{"compound": "atomic hydrogen on the bare GaAs(110) surface", "system": "coverage 0.74 per nm²", "method": "r2SCAN+rVV10", "remark": "this method missed its lab check", "adsorption energy, defined as E(adsorbate/surface) − E(surface) − E(free adsorbate) [eV]": -1.66, "adsorption energy with respect to 1/2 H2(g) [eV]": 0.68}
{"compound": "Σ35 (513)[11-2] symmetric tilt grain boundary in rock-salt TiN", "method": "DFT (r2SCAN)", "remark": "not checked against measurements", "work of separation [J/m²]": 2.88}
{"compound": "bare Ir(111)", "system": "O atom (bonded to Mo, and to Ir of the surface) of intact adsorbed MoOCl4, coverage 0.98 per nm²", "method": "RPBE ΔSCF on r2SCAN+rVV10 geometries", "remark": "its lab check passed, but had no case like this; partly dissociated, with a bond stretched by over 18%; at best metastable, as a reacted form is lower", "O 1s core-level binding energy relative to E_F (calibrated against one experimental peak) [eV]": 530.18}
{"compound": "gas-phase dissociative ionization e⁻ + SnMe(OH)3 → Sn(OH)3 + CH3⁺ + 2 e⁻", "method": "B2GP-PLYP-D3(BJ)//ωB97X-D3(BJ)", "remark": "not checked against measurements", "thermochemical threshold at 0 K [eV]": 12.66}
{"compound": "aqueous process that converts NH2OH + Ga(OH)2(OGa(OH)2(H2O))(H2O) to Ga(OH)2(ONH2)(H2O) + Ga(OH)3(H2O)", "system": "undissociated molecules at 1 mol/L in pure water, no explicit solvent", "method": "ωB97M-V/C-PCM//B3LYP-D4", "remark": "checked against only a few measurements", "change in Gibbs energy on reaction at 25 °C [kJ mol⁻¹]": 20.2}
{"compound": "a-InGaZnO4", "system": "Ga atom (bonded to 4 O; 3.11 Å from the defect) at interstitial H (charge +1; as a hydroxyl; nearest metals In at 2.6 Å, Ga at 2.7 Å, Zn at 2.7 Å, Zn at 2.8 Å and Ga at 3.0 Å)", "method": "HSE06 on r2SCAN geometries", "remark": "such values missed their lab check; a learned potential made the glass", "quadrupole interaction constant C_Q of the ⁷¹Ga nucleus [MHz]": -12.7}
{"compound": "Ge-doped polar orthorhombic (Pca2_1) ZrO2 with Ge on 6.25% of the cation sites and uncompensated vacancies on 1.56% of the O sites", "system": "stress-free, one quasi-random Zr30Ge2O63 cell, single domain, axis 1 the long one and 3 along the polarization as counted from fluorite", "method": "hybrid DFT (HSE06)", "remark": "not checked against measurements", "piezoelectric coefficient d33 [pm/V]": -2.0, "piezoelectric coefficient d31 [pm/V]": -5.0, "piezoelectric coefficient d32 [pm/V]": -2.4, "piezoelectric coefficient d15 [pm/V]": -7.7, "piezoelectric coefficient d24 [pm/V]": 9.2, "effective piezoelectric coefficient d33,f of a clamped film along c [pm/V]": -3.97}
{"compound": "polar orthorhombic (Pca21) Hf0.5Zr0.5O2 with Al on 6.25% of the cation sites and compensating vacancies on 1.56% of the O sites", "system": "clamped to the polar phase's (001) plane at -1% biaxial strain, in its own lowest orientation, one quasi-random Hf15Zr15Al2O63 cell", "method": "DFT (r2SCAN)", "remark": "not checked against measurements", "minimum pseudocubic lattice parameter [Å]": 4.980, "intermediate pseudocubic lattice constant [Å]": 5.094, "longest pseudocubic axis [Å]": 5.208}